DFT results

r²SCAN predicts that Y2MgRu5Si2 in P4/mbm has an avg. Bader charge (Y) of 1.67 e, an avg. Bader charge (Mg) of 1.55 e, an avg. Bader charge (Ru) of -1.21 e and an avg. Bader charge (Si) of 0.58 e.

r²SCAN gives YSc4Ga5 in P4/mmm a zz component of the Y electric-field-gradient tensor in its principal axis system of -1.76 ×10²¹ V/m² and an asymmetry parameter of the electric field gradient at Y of 0.00.

r²SCAN gives ScRh6SiAs3 in P-6m2 a zz component of the As electric-field-gradient tensor in its principal axis system of -6.09 ×10²¹ V/m², an asymmetry parameter of the electric field gradient at As of 0.96, a magnitude of the As quadrupole coupling constant of 45.8 MHz and a highest NQR transition frequency for As of 26.2 MHz.

r²SCAN predicts that Sr4Au2N in I4/mmm, no. 139 (remark: metallic, and in good metals electrons carry most of the heat) has a bulk/shear modulus ratio of 2.15, a longitudinal acoustic velocity of 3.25 km/s, a shear sound velocity of 1.74 km/s, an average speed of sound of 1.95 km/s, a Debye temp. of 188 K and a minimum lattice thermal conductivity κ_min of 0.39 W m⁻¹ K⁻¹.

r²SCAN+rVV10 predicts that Cs2SnAs2Se9 in P2_1, no. 4 has an E_form of -0.54 eV/atom.

r²SCAN predicts that Pd5AlSi in P4/mmm, no. 123 has an absorptive part of the interband relative permittivity at 0.5 eV of 33, an absorptive part of the interband relative permittivity at 0.75 eV of 20, an absorptive part of the interband relative permittivity at 1 eV of 24, an absorptive part of the interband relative permittivity at 1.25 eV of 37, an absorptive part of the interband relative permittivity at 1.5 eV of 25 and an absorptive part of the interband relative permittivity at 2 eV of 28.

r²SCAN+rVV10 predicts that C10H10Br2O6 in Cc, no. 9 has a shortest H–O distance of 0.98 Å, a shortest C–H distance of 1.09 Å, a shortest C–O distance of 1.21 Å, a shortest C–C distance of 1.35 Å and a shortest C–Br distance of 1.89 Å.

r²SCAN gives Sc2Hf3NbN6 in C2/m an optical dielectric constant (real part, 633 nm) of -14 and an ε″(633 nm) of 6.2.

r²SCAN+U predicts that AcGaNpO6 in P312, no. 149 has a net magnetization of 0.11 μB/atom.

r²SCAN gives Ta2FeNi9 in P4/mmm, no. 123 a modulus of rigidity of 87.3 GPa, an E-modulus of 232 GPa, a Poisson ratio of 0.33, a density of 11.2 g cm⁻³, a bulk modulus of elasticity of 229 GPa and a universal anisotropy index (5G_V/GR + KV/KR − 6) of 0.39.

r²SCAN predicts that ordered Hf2Sn0.5Ge0.5N in P-6m2, no. 187 has a number of electrons in occupied 5d states per Hf atom of 2.8, an occupied Hf 5d band centre relative to EF of -3.52 eV, a number of electrons in occupied 5s states per Sn atom of 1.3, an occupied Sn 5s band centre relative to EF of -8.22 eV, a number of electrons in occupied 5p states per Sn atom of 2.7 and an occupied Sn 5p band centre relative to EF of -3.92 eV.

r²SCAN predicts that BiMgIO6 in P312, no. 149 has a modulus of rigidity of 59.3 GPa, an E-modulus of 154 GPa, a Poisson ratio of 0.30, a density of 6.49 g cm⁻³, a bulk modulus of elasticity of 129 GPa and a universal anisotropy index (5G_V/GR + KV/KR − 6) of 0.76.